Relaxed structures from a DFT study of Ga on Hf's site near the interface of amorphous HfO2 on amorphous In3GaZn2O8

They can include metastable forms and reference structures, such as a clean host or a free molecule. Learned potentials proposed many of the starting structures, and made any amorphous part.

A periodic cell (Ga21Hf79In60O320Zn40, net moment 1 μB), relaxed in HSE06:
520
Lattice="11 11 0 -11 11 0 0 0 26.6804" pbc="T T T"
O -5.765 14.409 0.06
In 1.69 9.283 0.259
O 4.347 16.849 0.298
In 1.7 20.294 0.259
O 4.349 5.93 0.353
O -5.896 10.985 0.523
O 5.017 11.084 0.551
Ga 0.855 4.064 0.714
O -7.527 8.341 0.651
O 3.464 8.37 0.729
Ga 0.82 15.096 0.738
O -0.486 5.387 0.893
O -0.51 16.409 0.911
In -1.324 1.828 0.955
In -1.39 12.847 0.954
O 0.399 7.799 1.1
Zn -5.961 12.809 1.109
Zn 5.038 12.94 1.118
O 0.417 18.799 1.094
O -3.964 5.319 1.411
Zn -4.099 7.401 1.409
Zn 6.902 7.468 1.445
O -3.951 16.398 1.422
O -3.587 9.698 1.467
O 7.43 9.701 1.46
O -2.145 7.364 1.565
O -2.132 18.396 1.57
In -1.421 9.422 1.773
In -1.388 20.417 1.802
O 0.616 2.605 1.911
O 1.957 5.082 1.912
O 0.676 10.233 1.895
O 0.585 13.618 1.905
O 1.938 16.088 1.941
O 0.687 21.226 1.919
In -6.165 9.52 1.976
In 4.816 9.58 1.98
In -9.099 11.948 1.964
In 1.874 11.968 1.962
In 3.651 6.595 2.145
Zn -5.202 15.113 2.096
In 3.655 17.554 2.071
In -2.1 5.27 2.335
Zn -3.797 11.424 2.335
Zn 7.209 11.443 2.289
Ga 0.722 6.453 2.361
O 3.54 13.182 2.446
Zn 5.944 15.16 2.441
In -2.118 16.296 2.371
Ga 0.73 17.479 2.386
O -1.774 11.433 2.472
O 9.234 11.429 2.482
O -7.442 13.146 2.459
O -4.564 13.281 2.487
O 6.446 13.312 2.507
O -5.631 7.635 2.748
O -1.818 3.215 2.768
O 5.371 7.694 2.771
O -1.844 14.235 2.777
O -7.894 10.408 2.944
O 3.078 10.444 2.956
Zn 3.05 3.849 3.249
O 2.123 18.382 3.238
O 2.076 7.371 3.263
Zn 3.009 14.858 3.263
O 4.638 5.052 3.351
O 4.598 16.062 3.424
O -0.509 5.974 3.633
O -5.252 10.702 3.568
O 5.754 10.751 3.552
O -0.502 17 3.648
In 1.486 9.264 3.688
In 1.517 20.258 3.708
O -0.78 9.12 3.873
Zn -6.796 11.853 3.871
Zn 4.191 11.884 3.861
Zn -3.309 13.499 3.95
O -0.75 20.117 3.898
In 0.011 3.376 3.998
Zn 7.77 13.453 3.968
In -0.015 14.373 4.002
O -3.109 5.631 4.229
O 0.653 1.298 4.316
O 0.64 12.299 4.302
O -3.081 16.658 4.27
In -1.092 11.145 4.513
In 9.93 11.139 4.527
In 5.781 6.555 4.625
In -1.785 7.395 4.647
O 1.863 4.022 4.727
In -5.257 6.59 4.656
O 1.834 15.018 4.747
In -1.774 18.41 4.679
O -3.745 8.101 4.864
O 7.263 8.114 4.85
O -3.026 11.699 4.928
O 7.994 11.687 4.941
In -4.385 9.94 5.333
In 6.604 9.944 5.313
O -7.548 12.312 5.529
O 3.441 12.336 5.522
O -1.197 3.687 5.635
O 3.818 6.904 5.641
O 1.815 9.296 5.734
O -3.936 14.113 5.696
O 7.063 14.103 5.682
O -1.194 14.698 5.654
O 3.808 17.911 5.674
Ga -2.914 4.663 5.846
O -9.173 9.295 5.755
Ga -2.906 15.667 5.87
In 2.595 5.267 6.213
In 2.586 16.263 6.223
O -4.692 5.522 6.342
O -6.275 9.705 6.344
O 4.709 9.715 6.308
In -9.489 12.104 6.264
In 1.5 12.107 6.252
O -4.691 16.527 6.349
O -1.118 7.901 6.535
Ga -7.666 8.469 6.526
Ga 3.329 8.463 6.49
O -0.38 11.022 6.52
O 10.632 11.017 6.534
O -1.112 18.907 6.565
Ga -6.757 11.401 6.934
Ga 4.233 11.406 6.915
In -3.385 12.432 6.939
In 7.606 12.425 6.949
Zn -5.498 14.602 6.877
Zn 5.501 14.599 6.871
Zn 0.287 9.158 6.965
Zn 0.297 20.158 6.986
O -3.566 10.367 7.205
O 7.41 10.361 7.199
O -5.442 12.572 7.402
O 5.548 12.573 7.395
O 3.827 4.266 7.49
O -2.2 5.295 7.455
O 1.012 5.494 7.478
O 3.828 15.266 7.491
O -2.2 16.295 7.481
O 1.011 16.499 7.494
In -0.435 3.958 7.661
In -0.432 14.959 7.675
O 0.836 2.234 7.924
Ga -1.86 7.028 7.932
O -8.282 11.273 7.928
O 2.713 11.272 7.913
O 0.834 13.232 7.922
Ga -1.858 18.028 7.954
O -1.934 2.299 8.065
O -1.934 13.301 8.071
Zn -4.643 6.05 8.163
O 2.804 8.098 8.226
Zn -4.646 17.054 8.169
O 2.807 19.1 8.257
In -0.716 11.565 8.567
In 10.288 11.568 8.572
O -3.469 7.549 8.733
O 7.53 7.547 8.744
O -4.674 15.081 8.812
O 6.326 15.08 8.805
O 0.458 9.75 8.853
O 0.463 20.753 8.873
Zn 1.468 6.708 8.968
Zn 1.466 17.709 8.984
In -3.974 9.656 9.087
In 7.02 9.65 9.083
O -0.599 7.005 9.281
O -0.595 18.008 9.3
Zn -5.577 12.325 9.418
Zn 5.413 12.317 9.41
Zn -8.877 12.916 9.362
Zn 2.123 12.91 9.355
In 4.296 4.459 9.538
In -8.4 9.772 9.538
In 2.599 9.765 9.518
In 4.297 15.459 9.538
O -5.983 10.39 9.576
O 5.008 10.384 9.57
In -2.987 3.352 9.743
O -1.974 10.032 9.739
O 9.022 10.032 9.735
O -3.713 12.253 9.737
O 7.28 12.253 9.723
In -2.986 14.352 9.749
O -0.972 4.221 9.786
O -5.741 6.414 9.821
O 5.26 6.413 9.83
O -0.971 15.222 9.799
O -7.023 13.449 9.888
O 3.975 13.449 9.885
O 2.652 5.644 10.245
Ga -0.509 8.786 10.252
O 2.653 16.643 10.254
Ga -0.509 19.79 10.265
O -0.587 1.182 10.524
O -0.583 12.185 10.52
O 1.318 8.027 10.7
O 2.309 11.427 10.738
O 1.323 19.027 10.718
Ga -1.206 5.889 10.771
O -8.691 11.434 10.752
Ga -1.208 16.89 10.786
In -4.003 7.041 10.974
In 6.995 7.042 10.984
In 3.769 7.165 11.136
In 3.769 18.173 11.127
O 1.64 2.949 11.183
O -2.998 5.256 11.159
O -4.361 9.057 11.16
O 6.632 9.058 11.156
In 8.506 11.573 11.247
O 1.642 13.948 11.19
O -2.999 16.257 11.17
O -1.842 7.647 11.319
In -2.483 11.573 11.256
O -1.846 18.651 11.329
O -7.426 9.136 11.542
O 3.564 9.131 11.536
Ga -5.839 10.123 11.535
Ga 5.151 10.117 11.531
In -0.398 3.014 11.578
In -0.396 14.014 11.582
O -2.492 2.696 11.765
Zn 0.75 11.369 11.843
O -2.489 13.697 11.773
Zn -10.253 11.372 11.852
In -7.445 12.909 11.924
In 3.553 12.906 11.919
O 4.035 4.054 12.113
In 2.025 4.768 12.101
O -0.207 9.673 12.081
O 4.036 15.052 12.113
In 2.027 15.768 12.111
O -0.208 20.675 12.089
O -0.133 5.216 12.164
O -5.581 11.875 12.227
O 5.415 11.869 12.219
O -0.13 16.221 12.173
O -5.601 6.736 12.537
O 5.4 6.734 12.549
In 1.314 8.31 12.777
In 1.311 19.309 12.791
Zn -2.954 4.203 12.901
Zn -2.963 15.198 12.909
O -2.943 10.69 13.031
O 8.052 10.692 13.023
In -1.886 8.783 13.076
In -1.889 19.789 13.083
O -0.169 1.512 13.164
O 2.589 6.582 13.162
O -0.173 12.501 13.16
O 2.589 17.583 13.177
Ga 4.968 5.082 13.275
Ga 4.971 16.085 13.268
O -8.377 12.007 13.573
O 2.619 12.002 13.566
O 5.201 9.849 13.676
O -5.793 9.854 13.681
O -4.617 15.076 13.807
O 6.392 15.089 13.797
O -0.306 7.477 13.854
O -0.311 18.48 13.863
O 1.237 3.924 13.952
Zn -5.129 8.042 13.962
Zn 5.864 8.04 13.98
O 1.23 14.926 13.958
O -3.271 7.736 14.101
O 7.724 7.742 14.105
Hf -4.64 11.414 14.215
Hf 6.359 11.407 14.207
Zn -7.624 10.365 14.336
Zn 3.371 10.363 14.332
O -1.807 4.592 14.418
Hf -0.029 5.568 14.368
O -1.812 15.593 14.42
Hf -0.033 16.571 14.376
O 2.233 8.764 14.641
Hf 1.2 2.03 14.693
Zn -1.208 11.725 14.706
Zn 9.791 11.741 14.7
Hf 1.192 13.024 14.685
O 2.23 19.765 14.655
O 4.315 5.295 15.011
O 4.32 16.295 15.006
O -5.795 12.918 15.114
O 5.216 12.923 15.095
Hf 3.126 6.995 15.34
Hf 3.131 17.987 15.338
O 0.497 10.949 15.404
O -10.505 10.955 15.397
O -2.924 11.456 15.394
O 8.078 11.451 15.386
Zn -2.704 6.71 15.569
Zn -2.712 17.712 15.569
O -0.551 2.446 15.667
O -6.109 7.97 15.656
O 4.888 7.972 15.677
O -0.556 13.441 15.663
O 1.486 5.9 15.814
Hf -5.187 14.892 15.781
Hf 5.829 14.895 15.77
O 1.481 16.913 15.825
O -5.126 10.77 16.2
O 5.869 10.768 16.191
O 2.467 13.376 16.232
O -0.984 5.943 16.253
O -7.875 10.717 16.294
O 3.128 10.714 16.293
O -8.54 13.362 16.259
O -0.997 16.947 16.257
Hf -1.738 3.865 16.442
O -4.035 5.44 16.388
O -3.524 13.805 16.399
O 7.491 13.806 16.39
Hf -1.749 14.859 16.438
O -4.051 16.447 16.383
Hf -9.625 9.742 16.674
Hf 1.381 9.735 16.685
Hf 4.345 12.217 16.846
Hf -6.649 12.204 16.87
O -3.35 7.925 17.066
O 7.635 7.935 17.066
O 2.467 7.821 17.244
Hf -5.183 8.918 17.183
Hf 5.804 8.935 17.202
Hf -3.221 11.915 17.324
Hf 7.786 11.92 17.313
O 4.68 14.389 17.342
O 2.494 18.826 17.268
O -0.201 8.287 17.387
O -6.342 14.384 17.355
O -0.202 19.295 17.377
O 0.156 4.114 17.61
Hf 0.659 6.416 17.638
O 0.133 15.112 17.601
Hf 0.643 17.419 17.647
O -1.539 10.687 17.68
O 9.47 10.694 17.668
Hf 2.035 3.317 17.933
Hf 2.011 14.315 17.91
O -1.746 2.086 18.247
O -2.353 4.66 18.224
O -1.755 13.083 18.244
O -2.371 15.658 18.218
Hf -1.952 8.804 18.347
O 5.948 12.272 18.332
Hf -3.913 17.031 18.341
Hf -1.959 19.818 18.335
Hf -3.911 6.02 18.352
O -5.692 7.374 18.406
O 5.313 7.397 18.444
O -5.052 12.27 18.361
O -6.503 9.877 18.508
O 4.495 9.893 18.538
O -3.785 10.004 18.514
O 7.22 10.025 18.519
O -9.713 10.678 18.476
O 1.291 10.677 18.48
O 2.197 5.192 18.724
O -7.615 12.894 18.729
O 3.366 12.896 18.68
O 2.18 16.182 18.707
O 0.912 2.134 19.14
O 0.9 13.136 19.127
Hf -0.515 0.575 19.23
Hf -0.515 11.57 19.233
O -5.033 15.828 19.313
O 5.98 15.817 19.336
Hf -0.935 3.685 19.44
Hf -7.387 8.126 19.358
Hf 3.655 8.15 19.444
Hf 5.248 14.001 19.448
Hf -0.953 14.683 19.436
O -0.294 5.897 19.514
O -2.649 7.191 19.507
Hf -5.745 14.024 19.472
O -0.316 16.882 19.505
O -2.648 18.201 19.494
O 1.496 18.717 19.738
O 1.544 7.739 19.779
O -0.965 9.485 19.996
Hf -5.102 10.636 20.022
Hf 5.894 10.707 20.025
O -0.982 20.496 19.994
Hf -8.516 11.67 20.103
Hf 2.497 11.692 20.093
O -4.179 13.491 20.545
O 6.828 13.465 20.525
Hf 1.544 5.795 20.647
Hf 1.527 16.78 20.634
O 3.613 17.555 20.646
O -1.154 1.953 20.706
O -2.268 4.51 20.736
O 3.647 6.553 20.703
O -8.279 9.702 20.722
O 4.518 12.044 20.727
O -1.166 12.95 20.7
O -2.284 15.522 20.728
O 2.725 9.74 20.769
O -6.486 11.985 20.753
O -5.921 8.963 20.867
O 5.07 9.034 20.919
O 0.505 4.003 21.036
O -10.361 11.186 21.005
O 0.636 11.198 21.007
O 0.484 14.998 21.032
Hf -1.683 6.35 21.145
O 4.289 14.687 21.147
Hf -1.699 17.359 21.131
Hf 0.712 9.091 21.204
O -6.69 14.701 21.204
Hf 0.711 20.074 21.179
O -3.643 10.618 21.33
O 7.327 10.653 21.368
O -8.674 12.911 21.744
O 2.302 12.929 21.727
O 0.117 6.998 21.892
O 0.107 17.99 21.875
Hf -3.497 3.506 22.009
Hf -3.508 14.543 22.025
Hf 0.341 2.154 22.084
O -2.938 7.607 22.112
Hf 0.313 13.15 22.083
O -2.955 18.627 22.093
Hf 4.39 16.478 22.213
Hf 4.364 5.492 22.303
O -4.587 5.219 22.389
O -4.614 16.253 22.398
O 2.254 16.64 22.536
O 2.244 5.638 22.565
Hf -7.083 9.09 22.57
Hf 3.899 9.176 22.613
Hf 8.221 9.544 22.648
Hf -2.805 9.526 22.664
O -6.506 11.06 22.719
Hf -6.814 13.169 22.716
Hf 4.158 13.157 22.66
O 1.965 8.581 22.839
O -0.791 9.418 22.806
O 1.971 19.566 22.816
O -0.766 20.404 22.785
O -2.13 5.349 23.09
O 4.244 11.061 23.133
O -2.172 16.369 23.079
O -6.242 7.364 23.245
O -2.076 2.616 23.275
O 4.788 7.415 23.296
O -4.802 13.437 23.272
O 6.208 13.38 23.268
O -2.098 13.627 23.268
O 4.041 15.062 23.642
O 0.618 0.668 23.71
O 4.009 4.025 23.738
O 0.57 11.697 23.73
O 0.482 3.228 23.822
Hf -3.72 6.59 23.805
Hf 1.344 6.89 23.838
O 0.426 14.265 23.812
Hf -3.755 17.626 23.787
Hf 1.334 17.876 23.814
O -3.778 8.66 24.246
O 7.28 8.681 24.244
O -2.432 10.919 24.238
O 8.629 10.927 24.236
Hf -1.225 4.185 24.541
O -7.668 12.56 24.543
O 3.194 12.83 24.55
Hf -1.28 15.205 24.535
O -7.08 9.394 24.716
Hf -0.529 10.267 24.701
Hf -3.489 12.701 24.667
Hf 7.559 12.722 24.674
Hf -0.476 21.249 24.673
O -0.071 5.923 24.905
O 3.717 9.26 24.858
O -4.957 11.272 24.93
O -0.089 16.925 24.897
O 5.728 5.835 25
O -5.254 5.852 24.987
O 6.147 11.231 24.97
O 2.812 17.384 25.035
O 2.813 6.344 25.067
O 0.565 8.534 25.239
O 0.597 19.517 25.225
Hf 1.281 1.822 25.256
Hf 4.131 11.163 25.288
Hf 1.167 12.911 25.266
O -2.935 3.53 25.476
O -2.602 6.292 25.491
Hf -6.503 7.494 25.538
Ga -6.826 11.108 25.485
O -2.99 14.528 25.456
O -2.615 17.293 25.484
Hf 4.49 7.479 25.606
Hf 3.847 15.412 25.606
Hf 3.878 4.458 25.695
Hf -3.788 9.945 26.067
Hf 7.327 9.922 26.065
O -0.072 0.54 26.191
O -0.358 3.089 26.193
O 2.216 3.491 26.242
O -1.745 9.174 26.203
O -0.17 11.587 26.198
O -0.423 14.137 26.201
O 2.15 14.562 26.247
O -1.687 20.169 26.203
Zn -4.231 4.719 26.28
Zn -4.111 15.849 26.272
Hf -0.989 7.136 26.359
O 5.248 14.248 26.415
Hf -0.971 18.131 26.364
O 6.06 8.353 26.537
O 2.362 11.344 26.514
O -4.958 8.313 26.564
O -8.559 11.302 26.559
O -3.063 11.991 26.604
O 8.003 11.98 26.616
